Calculated properties

Ta2CSe2 (P-3m1), (0001) surface, ending in Se over Ta by r2SCAN+rVV10 -> surface energy 0.21 J/m²
AgPdS₂O₈ (C2/m), (112)-oriented surface, O termination above O by r²SCAN -> surface energy 0.38 J/m²
Y-Ni-Al compound YNiAl₃ (Pnma), (101)-oriented surface, Al termination above Al and Y by r²SCAN -> surface energy 1.52 J/m²
GeV₂O₄F₂ (Pnma), (110)-oriented surface, O termination above V by r2SCAN+U -> surface energy 1.14 J/m²
L21 InHfPd₂, (110)-oriented surface, InHfPd2 termination above InHfPd2 by r²SCAN -> surface energy 1.47 J/m²
Mn-Au compound MnAu₂ (I4/mmm), (110)-oriented surface, MnAu₂ termination above MnAu₂ by r²SCAN -> surface energy 1.04 J/m²
AgInTeSe (Cc), (010) surface, ending in Ag over InTeSe by r2SCAN+rVV10 -> surface energy 0.41 J/m²
strontium tantalum oxide (Sr₄Ta₂O₉) (P6₃/m), (101̄0)-oriented surface, 2 Sr (out of Sr₂Ta₂) termination above 2 O, O, O, 2 Ta (out of Sr₂Ta₂) and 2 O by r²SCAN -> surface energy 1.01 J/m²